According to r²SCAN, Li₂PtS₂ in Immm, orthorhombic has an energy above hull (E_hull) of 57 meV per atom, a cohesive energy of 4.02 eV per atom, a density of 5.41 g/cm³ and a ΔHf (incl. SOC) of -1.057 eV per atom.
According to r²SCAN, Sc3Hf3FeBi2 in P-62m has an electric field gradient Vzz at Sc of -3.24 ×10²¹ V/m², a ηQ(Sc) of 0.64, a modulus of the scandium nuclear quadrupole coupling e²Qq/h of 17.3 MHz, a highest-frequency Sc NQR line of 3.54 MHz, an electric field gradient Vzz at Hf of 7.23 ×10²¹ V/m² and a ηQ(Hf) of 0.03.
At the r2SCAN+rVV10 level, rubidium hexachloroplatinate in Fm3̄m, cubic shows an electric field gradient Vzz at Rb of 0.00 ×10²¹ V/m², an electric field gradient Vzz at Pt of 0.00 ×10²¹ V/m², an electric field gradient Vzz at Cl of 26.9 ×10²¹ V/m², a ηQ(Cl) of 0.00, a modulus of the chlorine nuclear quadrupole coupling e²Qq/h of 53.1 MHz and a highest-frequency Cl NQR line of 26.5 MHz.
According to r2SCAN+rVV10, MgAs2 in P21/c has a first-neighbor distance r(As–As) of 2.42 Å and a dNN(Mg–As) of 2.57 Å.